DFT results

ThTl3F7 (space group Cmcm) by r²SCAN shifted to the HSE06 gap => long-wavelength refractive index 1.88, ε$_{∞}$ 3.53, index of refraction at 589 nm 1.93, static electronic birefringence 0.037, birefringence value (Δn) at λ = 589 nm 0.050, Abbe no. 24
orthorhombic CsTl$_{2}$TaO$_{4}$ (space group Imm2) by r²SCAN shifted to the HSE06 gap => long-wavelength refractive index 1.95, ε$_{∞}$ 3.80, index of refraction at 589 nm 2.01, static electronic birefringence 0.044, birefringence value (Δn) at λ = 589 nm 0.055, Abbe no. 22
monoclinic Ag$_{2}$NiMnO$_{4}$ (space group P2/m) by r²SCAN+U shifted to the HSE06 gap => long-wavelength refractive index 2.70, ε$_{∞}$ 7.29, index of refraction at 589 nm 3.25, static electronic birefringence 0.090, birefringence value (Δn) at λ = 589 nm 0.405, direct-transition absorption onset at α = 1 × 10⁴ cm⁻¹ 1.91 eV
trigonal FrPbBiCl$_{6}$ (space group P312) by r²SCAN+rVV10 shifted to the HSE06 gap => long-wavelength refractive index 1.82, ε$_{∞}$ 3.33, index of refraction at 589 nm 1.88, static electronic birefringence 0.012, birefringence value (Δn) at λ = 589 nm 0.015, Abbe no. 22
Rb2PbSnBr6 (space group P21/c) by r²SCAN shifted to the HSE06 gap + spin-orbit coupling => long-wavelength refractive index 2.16, ε$_{∞}$ 4.67, index of refraction at 589 nm 2.40, static electronic birefringence 0.050, birefringence value (Δn) at λ = 589 nm 0.093, direct-transition absorption onset at α = 1 × 10⁴ cm⁻¹ 1.73 eV
rhombohedral YScSe$_{3}$ (space group R3c) by r²SCAN+rVV10 shifted to the HSE06 gap => long-wavelength refractive index 2.67, ε$_{∞}$ 7.11, index of refraction at 589 nm 2.98, static electronic birefringence 0.000, birefringence value (Δn) at λ = 589 nm 0.030, direct-transition absorption onset at α = 1 × 10⁴ cm⁻¹ 2.58 eV
orthorhombic AgCuSe (space group Pnma) by r²SCAN shifted to the HSE06 gap => long-wavelength refractive index 3.34, ε$_{∞}$ 11.2, index of refraction at 589 nm 3.60, static electronic birefringence 0.470, birefringence value (Δn) at λ = 589 nm 0.187, direct-transition absorption onset at α = 1 × 10⁴ cm⁻¹ 0.83 eV
orthorhombic K$_{4}$SrSi$_{3}$O$_{9}$ (space group Ama2) by r²SCAN shifted to the HSE06 gap => long-wavelength refractive index 1.58, ε$_{∞}$ 2.50, index of refraction at 589 nm 1.59, static electronic birefringence 0.005, birefringence value (Δn) at λ = 589 nm 0.005, Abbe no. 68
tetragonal BiCu$_{2}$AlSe$_{4}$ (space group I$\bar{4}$2m) by r²SCAN shifted to the HSE06 gap + spin-orbit coupling => long-wavelength refractive index 3.19, ε$_{∞}$ 10.2, index of refraction at 589 nm 2.96, static electronic birefringence 0.337, birefringence value (Δn) at λ = 589 nm 0.620, direct-transition absorption onset at α = 1 × 10⁴ cm⁻¹ 1.28 eV
orthorhombic Sr$_{3}$PbH$_{2}$ (space group Cmcm) by r²SCAN shifted to the HSE06 gap + spin-orbit coupling => long-wavelength refractive index 3.56, ε$_{∞}$ 12.7, index of refraction at 589 nm 3.08, static electronic birefringence 0.346, birefringence value (Δn) at λ = 589 nm 0.625, direct-transition absorption onset at α = 1 × 10⁴ cm⁻¹ 0.80 eV
half-Heusler TmNiBi by r²SCAN shifted to the HSE06 gap (remark: 4f levels left out) => long-wavelength refractive index 4.26, ε$_{∞}$ 18.2, index of refraction at 589 nm 4.93, direct-transition absorption onset at α = 1 × 10⁴ cm⁻¹ 0.98 eV, calculated absorption edge offset above E$_{g}$ 0.72 eV, direct-transition absorption onset at α = 10 × 10⁴ cm⁻¹ 1.35 eV
monoclinic ZrF$_{4}$·3H$_{2}$O (space group P2$_{1}$/c) by r²SCAN+rVV10 shifted to the HSE06 gap => long-wavelength refractive index 1.51, ε$_{∞}$ 2.28, index of refraction at 589 nm 1.52, static electronic birefringence 0.058, birefringence value (Δn) at λ = 589 nm 0.059, Abbe no. 79
trigonal PbMnIrO$_{6}$ (space group P$\bar{3}$1c) by r²SCAN+U shifted to the HSE06 gap => long-wavelength refractive index 3.22, ε$_{∞}$ 10.4, index of refraction at 589 nm 2.28, static electronic birefringence 0.079, birefringence value (Δn) at λ = 589 nm 1.390, direct-transition absorption onset at α = 1 × 10⁴ cm⁻¹ 1.03 eV
orthorhombic MgMnHfS$_{4}$ (space group Imma) by r²SCAN shifted to the HSE06 gap => long-wavelength refractive index 2.48, ε$_{∞}$ 6.14, index of refraction at 589 nm 2.72, static electronic birefringence 0.108, birefringence value (Δn) at λ = 589 nm 0.193, direct-transition absorption onset at α = 1 × 10⁴ cm⁻¹ 2.40 eV
monoclinic Mn$_{3}$In$_{2}$Sb$_{3}$O$_{14}$ (space group C2/m) by r²SCAN+U shifted to the HSE06 gap => long-wavelength refractive index 2.00, ε$_{∞}$ 4.01, index of refraction at 589 nm 2.05, static electronic birefringence 0.066, birefringence value (Δn) at λ = 589 nm 0.069, direct-transition absorption onset at α = 1 × 10⁴ cm⁻¹ 2.91 eV
Ca2MgBi2 (space group Cmc21) by r²SCAN+rVV10 shifted to the HSE06 gap => long-wavelength refractive index 3.36, ε$_{∞}$ 11.3, index of refraction at 589 nm 4.40, static electronic birefringence 0.089, birefringence value (Δn) at λ = 589 nm 0.495, direct-transition absorption onset at α = 1 × 10⁴ cm⁻¹ 1.31 eV